Simulation summary

DFT-PBEsol gives Cd5ZnSe4Te2 (P3m1) an elastic constant C44 of 12.72 GPa, a Poisson's ratio (Hill average) of 0.362, a longitudinal speed of sound in a polycrystal of 3.442 km/s, a transverse speed of sound in a polycrystal of 1.600 km/s and an elastic Debye temperature of 174.5 K.
MN12-SX gives Mn3Ru (Pm-3m) (remark: doubtful) a calculated band gap of 0.0 eV.